Calculated properties

Compound; Symmetry; System; Functional; Remark; Result; lab value
KTaO₃; #65; neutral vacancy on the Ta sublattice (VTa), 40-atom simulation cell, with respect to the elemental phases; PBEsol; -; defect formation energy 13.68 eV; -
RbMg4Bi3; P4/mmm; neutral Rb vacancy, 32-atom cell; HSE06; -; "theoretical widest gap near the Fermi level 1.002 eV; theoretical gap between filled and empty levels 0.000 eV"; -
Fe3Ir; R-3m; -; SevenNet-l3i5 (machine-learned potential); without LO-TO splitting; top optical phonon 265 cm-1; -
MgY₂HfO₆; #14; -; HSE06; -; energy of formation -3.49 eV/atom; -
weberite-type MgAg₂InF₇; -; -; HSE06; -; "theoretical widest gap near the Fermi level 3.399 eV; theoretical gap between filled and empty levels 3.399 eV"; -
PtAuGa₂; #164; Ag atom occupying an Au lattice site (AgAu), substitution level 1/9; PBEsol; -; substitution energy 0.53 eV; -
Zr₃AlC₂ MAX phase; -; Cl atom occupying a C lattice site (ClC), substitution level 1/12; r2SCAN; -; "lattice constant a 3.359 Å; lattice constant c 19.90 Å; mean distance from the doped site to its 6 nearest neighbours 2.520 Å; change in volume per atom 1.246 %"; -
Cs₂VF₄; #139; (100)-oriented surface, 8.5 Å slab; HSE03; not the ground state; largest spin moment on one atom 2.434 μB; -
Pd5Al3; Pbam; -; mBEEF; -; density of states within about 0.4 eV of the Fermi level 0.321 states/eV per atom; -
rutile SnO2; P42/mnm; -; revTPSS; -; mean electron mass 0.19 m_e; electron mass 0.3 m_e (density-of-states)
Co2PtPd; P4/nmm; (100) surface, 6.6 Å film; PBEsol; -; work function 4.90 eV; -
Sr₂Au₃Ga₆; #157; neutral Au self-interstitial (Auᵢ), 33-atom simulation cell, with respect to the elemental phases; PBEsol; -; defect formation energy 0.50 eV; -
SnGeSb₄Te₈; #12; two-dimensional structure, thickness 1 layer; r2SCAN; -; theoretical smallest direct gap 0.801 eV; -
TiS; #187; Al atom occupying a Ti lattice site (AlTi), substitution level 1/18; rev-vdW-DF2; doubtful: it includes the strain energy of another functional's geometry; substitution energy 2.74 eV; -
Ni₆Zn₂C; #225; Al atom occupying a Zn lattice site (AlZn), substitution level 1/8; LDA; doubtful: it includes the strain energy of another functional's geometry; substitution energy -1.04 eV; -
Ni₃Sb; #139; (100)-oriented surface, 7.3 Å slab; HSE06; doubtful: it includes the strain energy of another functional's geometry; surface energy 1.87 J/m2; -
Rb₂NaTiF₆; #225; Cl atom occupying a F lattice site (ClF), substitution level 1/24; r2SCAN+D3(BJ); doubtful: the cells may differ in a second way, such as a distortion that only some of them made, so their differences needn't come from the stated change; density of states within about 0.4 eV of the Fermi level 0.187 states/eV per atom; -
Ta₃WCu₄Al₄; #8; neutral vacancy on the Ta sublattice (VTa) (next to 7 Al, 5 Cu and 4 Ta), 36-atom simulation cell, with respect to the elemental phases; r2SCAN; -; defect formation energy 3.42 eV; -
Pb₄SnSe₄Te; #8; -; MACE-MPA-0 (machine-learned potential); -; volume 30.7 Å³/atom; -
Fe₄PtNi₃; #123; neutral vacancy on the Ni sublattice (VNi) (site 2 of 3), 32-atom supercell; r2SCAN; -; "mean outward shift of the defect site's first shell of neighbours -0.008 Å; largest shift of a host atom 0.062 Å"; -
CaPtN; #131; neutral vacancy on the N sublattice (VN), 24-atom simulation cell, with respect to the elemental phases; OFR2; doubtful: it includes the strain energy of another functional's geometry; defect formation energy 1.62 eV; -
hexagonal ZrO; -; Sc atom occupying a Zr lattice site (ScZr) (6-fold site), doped with 16.7% scandium; HSE06; -; density of states within about 0.4 eV of the Fermi level 0.234 states/eV per atom; -
BaRhB; #129; Cu atom occupying a Rh lattice site (CuRh), substitution level 1/8; SOGGA11; -; density of states within about 0.4 eV of the Fermi level 0.678 states/eV per atom; -
MnCu₂Ge; #63; -; SevenNet-0 (machine-learned potential); -; "transverse speed of sound in a polycrystal 1.580 km/s; elastic Debye temperature 227.4 K"; -